Mo1 Se8 W3 in Imm2, under biaxial strain of -1.5% in the (010) plane
functional: TPSS
remark: doubtful
electron band mass: 0.42 m_e

Ag1 Cl6 Cs2 Y1 in Fm-3m
functional: LDA
electron band mass: 0.36 m_e

Cd3 Mg1 S2 Se2 in Cm, -3% biaxial (001) strain at constant perpendicular cell length
functional: r2SCAN
electron band mass: 0.17 m_e

Al6NP5 in C222
functional: mBJ
electron band mass: 0.34 m_e

O4 Ta1 Y1 in P21
functional: GLLB-SC
electron band mass: 1.76 m_e

thortveitite-type Mg2As2O7
functional: r2SCAN
electron band mass: 0.42 m_e

Li5 O1 Sb1 in F-43m, cell parameters taken from Li5BiO
functional: PBE+D3(BJ)
electron band mass: 0.10 m_e

Mo1 S1 Se1 in P-6m2, shear strain of +6.75% between the [11-20] and [1-100] directions
functional: r2SCAN+rVV10
electron band mass: 0.60 m_e

O3 Rb1 Ta1 in Amm2
functional: PBE
electron band mass: 0.50 m_e

Hf2 O6 Ti1 in P-3m1
functional: PBE
electron band mass: 1.97 m_e

Cs2O6BrCl in Cm
functional: PBEsol
electron band mass: 1.02 m_e

vacancy-ordered double perovskite Cs2PtCl6, +0.5% [111] uniaxial strain
functional: SCAN
electron band mass: 0.87 m_e

Bi1 N4 O4 Ta3 in Cm
functional: rSCAN
remark: doubtful
electron band mass: 2.16 m_e

Br7 Ga4 in R-3m
functional: r2SCAN
electron band mass: 0.59 m_e

Ba1 Mg1 S1 Te1 in R3m
functional: GLLB-SC
electron band mass: 0.45 m_e

Cs1 H6 Mn1 Rb1 in F-43m
functional: PBE
electron band mass: 3.01 m_e

Pb8 S3 Se5 in Pm, under biaxial strain of -1.6% in the (001) plane
functional: PBEsol
remark: doubtful: the gap is so narrow that the bands may be inverted
electron band mass: 0.21 m_e

Hf4Pt3NiGe4 in R3m
functional: SCAN
electron band mass: 1.15 m_e

ScInGaN3 in C2/m
functional: LDA
electron band mass: 0.21 m_e

pyrochlore La2Ti2O7 in Fd-3m, +3% biaxial strain in the (001) plane, other dimensions held
functional: PBE
electron band mass: 0.96 m_e

Mg5 O6 Zn1 in C2/m
functional: PBE
electron band mass: 0.33 m_e

Mg1 S4 Zn3 in Pmm2, +3% biaxial (001) strain at constant perpendicular cell length
functional: LDA
electron band mass: 0.17 m_e

Ca1 Hf1 O8 Ta2 in P2, uniaxial ε_[001] = -2.4%, ε⊥ = 0
functional: optB88-vdW
electron band mass: 1.25 m_e

ZnPbCl6 in R-3
functional: PBEsol+D3
electron band mass: 0.49 m_e

Al2 Ga1 In1 N4 in P-6m2, under 6 GPa pressure
functional: r2SCAN+D3(BJ)-ATM+SOC
electron band mass: 0.21 m_e

Ba1 Hf2 O6 Sr1 in P4/mmm
functional: RPBE
electron band mass: 0.50 m_e

N2 Si1 Zn1 in R-3m
functional: optB88-vdW
electron band mass: 0.42 m_e

Au6 Cs4 S5 in P31m, under 1 GPa pressure
functional: r2SCAN
electron band mass: 0.67 m_e

O2 Sc2 Se1 in I4/mmm, under 10 GPa pressure
functional: rev-vdW-DF2
electron band mass: 3.64 m_e

Al1 Ga1 In1 N3 in Cc
functional: PBEsol
electron band mass: 0.16 m_e

chalcopyrite AgGaS2, under biaxial strain of +2% in the (001) plane
functional: PBE
electron band mass: 0.14 m_e

Cu7 K1 O4 in C2/m
functional: PBE+D3(BJ)
electron band mass: 1.12 m_e